Calculated properties

According to HSE06, Ni<sub>6</sub>ZnCdO<sub>14</sub> (R3, #146) has a Ni<sub>3</sub>ZnO<sub>7</sub>–Ni<sub>3</sub>CdO<sub>7</sub> mixing energy (R-3 endmembers as reference) of 13.34 meV/atom.